Calculated properties

A substitutional Lu impurity at the Mo site in scheelite-type barium molybdate(VI) (I4_1/a) (substituted fraction x = 1/4) was studied in optB88-vdW, where its net spin magnetization integrated over the cell equals 3 μB and its largest on-site spin moment equals 0.453 μB.

Within r²SCAN, a substitutional Cd impurity at the Mn site in orthorhombic perovskite potassium trifluoromanganate (Pnma) (substituted fraction x = 1/8) (remark: not the ground state) is found to have a net spin magnetization integrated over the cell of 35 μB and a largest on-site spin moment of 4.430 μB.

A substitutional Ir impurity at the Hf site in 1T-hafnium(IV) sulfide (substituted fraction x = 1/9) was studied in TASK, where its net spin magnetization integrated over the cell equals 1 μB and its largest on-site spin moment equals 0.412 μB.

A substitutional Ge impurity at the Sc site in thortveitite-type scandium pyrosilicate (substituted fraction x = 1/6) was studied in r²SCAN, where its net spin magnetization integrated over the cell equals 0.999 μB and its largest on-site spin moment equals 0.363 μB.

A neutral vacant Cs site in Cs2TlCl5 (I4mm) (calculated in a cell of 32 atoms) was studied in GGA-PBEsol, where its net spin magnetization integrated over the cell equals 0.952 μB and its largest on-site spin moment equals 0.063 μB.

Within r²SCAN, a substitutional Cl impurity at the O site (site 1 of 9) in La4LuScO9 (Cm) (substituted fraction x = 1/18) is found to have a net spin magnetization integrated over the cell of 1 μB.

Within WC, a substitutional Zr impurity at the vanadium site in BaMgAg2V2O8 (P-3) (25% Zr doping) is found to have a net spin magnetization integrated over the cell of 1 μB and a largest on-site spin moment of 0.278 μB.

A neutral vacant Ge site in GeSiO4 (P-42_1m) (calculated in a cell of 24 atoms) was studied in GGA-PBEsol (remark: doubtful: the moment doesn't fit the electron count, so bands are partly filled on this k-mesh), where its net spin magnetization integrated over the cell equals 3.654 μB and its largest on-site spin moment equals 0.467 μB.

Ga substituting for Cd in MgCdZnS3 (Cm) (16.7% Ga) was studied in DD-PBE0 (remark: doubtful), where its net spin magnetization integrated over the cell equals 0.500 μB and its largest on-site spin moment equals 0.177 μB.

Within r2SCAN+D4, a neutral vacant P site (next to 1 Ga and 3 In) in In4GaP2As3 (P1) (calculated in a cell of 30 atoms) (remark: doubtful) is found to have a net spin magnetization integrated over the cell of 0.500 μB and a largest on-site spin moment of 0.060 μB.

A neutral Pb-on-Pd antisite in TiPdPb (F-43m) (24-atom cell) was studied in mTASK (remark: doubtful: the moment doesn't fit the electron count, so bands are partly filled on this k-mesh), where its net spin magnetization integrated over the cell equals 0.955 μB and its largest on-site spin moment equals 0.151 μB.

Within r2SCAN+D3(BJ), a substitutional Nb impurity at the Hf site in half-Heusler HfIrSb (substituted fraction x = 1/16) is found to have a net spin magnetization integrated over the cell of 0.926 μB and a largest on-site spin moment of 0.593 μB.

A neutral La vacancy in LaHCl2 (P63/mmc) (32-atom cell) was studied in r2SCAN+D3(BJ)-ATM, where its net spin magnetization integrated over the cell equals 1 μB and its largest on-site spin moment equals 0.486 μB.

Within GGA-PBEsol, a substitutional As impurity at the Te site in Ag2In2S3Te (C2) (12.5% As doping) (remark: doubtful: the moment doesn't fit the electron count, so bands are partly filled on this k-mesh) is found to have a net spin magnetization integrated over the cell of 0.750 μB and a largest on-site spin moment of 0.187 μB.

A neutral vacant Cs site in CsRhSe2 (P-3m1) (calculated in a cell of 36 atoms) was studied in HSEsol (remark: doubtful), where its net spin magnetization integrated over the cell equals 1 μB.

Within PBEsol+D3, a substitutional Bi impurity at the Sn site in stannic sulfide (I-42d) (substituted fraction x = 1/10) is found to have a net spin magnetization integrated over the cell of 1 μB and a largest on-site spin moment of 0.203 μB.